Calculated properties

With TASK, we obtain for Ga2Al4P3Sb3 (Pmm2) (remark: doubtful) an electron effective mass of 0.25 m_e.

With DFT (r2SCAN), we obtain for Nb3WS6 (R3) a volume of 17.8 Å³/atom.

With DFT-PBEsol, we obtain for Ir2Rh4Al3Ge3 (Pmmm) a formation energy of -0.63 eV/atom.

Calculations on C12H12N2Te2 (P-1) (pressure: 6 GPa) with r²SCAN+D3(BJ) yield an electron effective mass of 0.71 m_e.

Calculations on CaLaSn4 (F-43m) with DFT (LDA) yield a volume of 27.1 Å³/atom.

With optB86b-vdW, we obtain for Sc2InS (R3m) a density of states within about 0.2 eV of the Fermi level of 0.585 states/eV per atom and a mean Fermi velocity of 3.447 10⁵ m/s.

With DFT-PBEsol, we obtain for a sheet of InGaSSe (+1.5% biaxial strain in its plane) an electron effective mass of 0.31 m_e.

With hybrid DFT (HSE06), we obtain for Cu2HgSiS3Se (Cm) a calculated band gap of 1.49 eV.

Calculations on PbCdTe2 (C2/m) with SevenNet-0 (machine-learned potential) (remark: without LO-TO splitting) yield a highest zone-center phonon of 112 cm-1.

With MS-B86bl, we obtain for HfWV2Si4 (Pmm2) a formation energy of -0.22 eV/atom.

With SOGGA, we obtain for Y3IrAl3SnGe (P-6) ([11-20] axis strained uniaxially by -0.75%) a density of states within about 0.2 eV of the Fermi level of 0.264 states/eV per atom.

With DFT (r2SCAN), we obtain for Ag2MnGaSe4 (Fmm2) a calculated band gap of 0.00 eV.

With hybrid DFT (HSE06), we obtain for ordered ScTe0.5S0.5 (R-3m) a formation energy of -1.67 eV/atom.

Calculations on Mo3Pt12Al (P4/mmm) with WC yield a magnetic moment of 0.27 μB/atom.

With DFT-PBEsol, we obtain for Sr2Zn4Ga3Sn (P-4m2) (+2.4% biaxial strain in the (110) plane, other dimensions held) a density of states within about 0.2 eV of the Fermi level of 0.359 states/eV per atom, an energy relative to the unstrained cell of 9.268 meV/atom and a mean in-plane stress, positive in tension of 2.926 GPa.

With DFT (r2SCAN), we obtain for TiMnRhGe (F-43m) a hole mass (harmonic mean over directions) of 0.322 m_e, a shear modulus (Hill average) of 116.8 GPa, a Young's modulus (Hill average) of 298.2 GPa, an elastic constant C11 of 377.3 GPa and an elastic constant C12 of 145.2 GPa.

Calculations on C6H6N2O2 (Pna21) (pressure: 4 GPa) with rVV10 yield an electron effective mass of 2.08 m_e.

Calculations on Ag2GaBSe4 (I-42m) with SevenNet-0 (machine-learned potential) yield an energy relative to the I-4 order of 25.85 meV/atom.

Calculations on AlB2-type BaGa2 (P6/mmm) with DFT-PBEsol yield a density of states within about 0.2 eV of the Fermi level of 0.671 states/eV per atom and a mean Fermi velocity of 2.986 10⁵ m/s.

Calculations on Ni3B2 (Imma) with PET-OMat-S (machine-learned potential) yield a formation energy of 0.00 eV/atom.

Calculations on Hg2ZnSSe2 (Cmc21) with hybrid DFT (HSE06) yield a calculated band gap of 0.78 eV.

Calculations on MoTi5ZrN7 (R3m) with DFT-PBEsol yield a volume of 9.7 Å³/atom.

Calculations on YScGaN3 (Imm2) (pressure: 7.5 GPa) with hybrid DFT (HSE06) yield a calculated band gap of 1.97 eV.

Calculations on MoCo2Al (Fm-3m) with PBEsol+SOC yield a density of states within about 0.2 eV of the Fermi level of 1.205 states/eV per atom, a largest spin moment on one atom of 1.044 μB and a largest orbital moment on one atom, in size of 0.039 μB.